Compound, Space group, Case, Functional, Remark, Electronic DOS in a window of about ±0.4 eV centered on the Fermi energy [states/eV per atom]
Y₂HfIr₃, "P4/mmm, tetragonal", -, DFT-r2SCAN, doubtful, 0.403
Cu₃Sn, "P6₃/mmc, hexagonal", "As incorporated on the Cu sublattice, 1 out of 18", r²SCAN+SOC, -, 0.268
Cd₃S₂Se, "Immm, orthorhombic", -, DFT-PBEsol, -, 0.228
Ta₃Mo₃Al₂C₄, "P-3m1, trigonal", -, HLE17, -, 0.528
HfTi₃Si₄, "Pmc2₁, orthorhombic", "neutral Hf monovacancy, 32-atom host supercell", DFT-HSE06, -, 0.358
A15 Ta₃Au, -, "Nb incorporated on the Au sublattice, 1 out of 8", DFT-HSE06, -, 0.829
RhPd₃As₈, "R-3, rhombohedral", -, r²SCAN+D3(BJ)-ATM+SOC, -, 0.303
NbMo5Pt2, P-4m2, "neutral Pt vacancy, 32-atom cell", OFR2, -, 1.029